Calculated properties

Compound & Case & Theory & Remark & Result \\
\hline
one cesium atom on an unsupported 1T-HfSe$_2$ monolayer with two selenium vacancies, one on each side, at the closest possible distance & as adsorbed & r²SCAN+rVV10 & this method missed its lab check & out-of-plane distance from the center plane of the sheet 3.55 angstrom \\
one In atom on free-standing pristine monolayer MoS$_2$ in the 1H phase, under 2% biaxial tension & as adsorbed & r²SCAN+rVV10 & this method missed its lab check & out-of-plane distance from the center plane of the sheet 3.69 angstrom \\
single B atom on free-standing 1H-WSe$_2$ (monolayer), two Se vacancies, one per face, at the shortest possible distance & where the atom lands & r²SCAN+rVV10 & bonds of the sheet break open & vertical distance from the central plane of the sheet 0.80 angstrom; net Bader charge of boron -0.64 e; m_B within the PAW augmentation sphere 0.05 μB; nearest-neighbour B(guest)–W(sheet) separation 2.02 angstrom; max. atomic displacement (sheet) 0.33 angstrom; net spin magnetisation 1 μB \\
one Re atom on free-standing monolayer 1H-WSe2 with two neighbouring empty Se columns & at the transition state for passing through & r²SCAN+rVV10 & - & out-of-plane distance from the center plane of the sheet 0.00 angstrom; net Bader charge of Re -0.23 e; m$_{Hirshfeld}$(Re) 0.42 μB; M$_{tot}$ 1 μB; nearest-neighbour Re–W distance 2.34 angstrom; nearest-neighbour Re–Se distance 2.71 angstrom \\